Simulation summary

According to optB88-vdW, Ca₂RhPdSn₄ (space group Amm2) has a density of electronic states g(E) within roughly 0.4 eV on either side of the Fermi level of 0.396 states/eV per atom.
At the r2SCAN+D3(BJ)-ATM level, oxygen replacing nitrogen (O_N) (site 6 of 7) in Hf₅ZrVN₇ (space group R3m) (doped with 4.76% oxygen) shows a density of electronic states g(E) within roughly 0.4 eV on either side of the Fermi level of 0.358 states/eV per atom, a spin polarization near the Fermi level of 21.54 %, a M_tot per cell of 6.121 μ_B and a maximum atom-resolved spin moment of 1.819 μ_B.
At the DFT (PBEsol) level, Zr₆C₃N (space group C2) shows a density of electronic states g(E) within roughly 0.4 eV on either side of the Fermi level of 0.470 states/eV per atom, a polycrystalline shear modulus in the Voigt-Reuss-Hill approximation of 115.2 GPa, a Young's modulus E in the Hill approximation of 283.1 GPa, an ω_max(Γ) of the simulation cell of 577.9 cm-1, an alloy formation enthalpy from the Immm parent compounds Zr₃N₂ and Zr₃C₂ of -14.01 meV/atom and a νH of 0.228.
At the BLYP level, YWO4 (space group C2/c) shows a density of electronic states g(E) within roughly 0.4 eV on either side of the Fermi level of 0.478 states/eV per atom.
At the DFT (PBEsol) level, Lu₂V₃O₈ (space group C2/m) shows a density of electronic states g(E) within roughly 0.4 eV on either side of the Fermi level of 0.529 states/eV per atom, a spin polarization near the Fermi level of 88.00 % and a maximum atom-resolved spin moment of 1.594 μ_B.
At the DFT (PBEsol) level, neutral phosphorus on the niobium site (P_Nb) in ZrNb₂P (space group Cmcm) (calculated in a cell of 24 atoms) shows a density of electronic states g(E) within roughly 0.4 eV on either side of the Fermi level of 0.524 states/eV per atom.
At the DFT (PBEsol) level, CaMg4NbO6 (space group C2/m) shows a density of electronic states g(E) within roughly 0.4 eV on either side of the Fermi level of 0.447 states/eV per atom and an alloy formation enthalpy from the C2/m parent compounds Mg₅NbO₆ and Ca₅NbO₆ of 3.853 meV/atom.
At the SOGGA level, La3Cu4Al4 (space group I-42m) shows a density of electronic states g(E) within roughly 0.4 eV on either side of the Fermi level of 0.587 states/eV per atom.
At the r2SCAN meta-GGA level, Co₂HfSi₂ (space group I4/mmm) shows a density of electronic states g(E) within roughly 0.4 eV on either side of the Fermi level of 0.473 states/eV per atom.
At the DFT (PBEsol) level, manganese replacing vanadium (Mn_V) in Ta₂VMoC₂ (space group P3m1) (1 out of 4) (remark: doubtful: the average over energy may be far from the value at the Fermi level itself, and can even change the other way) shows a density of electronic states g(E) within roughly 0.4 eV on either side of the Fermi level of 0.467 states/eV per atom.
According to AM05, a neutral palladium monovacancy (V_Pd) in Mg₆IrPd₂ (space group P3̄m1) (calculated in a cell of 36 atoms) has a density of electronic states g(E) within roughly 0.4 eV on either side of the Fermi level of 0.363 states/eV per atom.
According to mBEEF, molybdenum replacing tantalum (Mo_Ta) in Ti₂TaRuAl₄ (space group Pmm2) (1 out of 4) has a density of electronic states g(E) within roughly 0.4 eV on either side of the Fermi level of 0.633 states/eV per atom.